DFT results

DFT (r2SCAN) run on SmZnPO (space group R-3m) finished: ΔH_f = -2.07 eV atom⁻¹
DFT (r2SCAN) run on intermetallic Ni3Pt5Zn2 (space group Cmmm) finished: ΔH_f = -0.32 eV atom⁻¹
DFT (r2SCAN) run on Mg2Ir2Si (magnesium iridium silicide) (space group C2/c), spin polarization neglected finished: ΔH_f = -0.63 eV atom⁻¹
DFT (r2SCAN) run on SrMgPd3Si (space group P-6m2) finished: ΔH_f = -0.70 eV atom⁻¹
r²SCAN+D4 run on H2Cl2O5 (space group P1) finished: ΔH_f = -0.24 eV atom⁻¹
DFT (r2SCAN) run on K2Cr3Mo3Se6 (space group P-6) finished: ΔH_f = -0.73 eV atom⁻¹
r²SCAN+D4 run on SbNH3Cl5 (space group P1) finished: ΔH_f = -0.68 eV atom⁻¹
hybrid DFT (HSE06) run on LiSrBO3 (space group C2/m) finished: ΔH_f = -2.68 eV atom⁻¹
DFT (r2SCAN) run on Na2ZrF6 (sodium zirconium fluoride) (space group Fddd) finished: ΔH_f = -3.61 eV atom⁻¹
hybrid DFT (HSE06) run on cubic perovskite SrGeO3 finished: ΔH_f = -2.27 eV atom⁻¹
r²SCAN+rVV10 run on YCCl (space group C2/m) finished: ΔH_f = -1.54 eV atom⁻¹
r²SCAN+rVV10 run on Na4Zn3Ge2P3 (space group P3m1) finished: ΔH_f = -0.40 eV atom⁻¹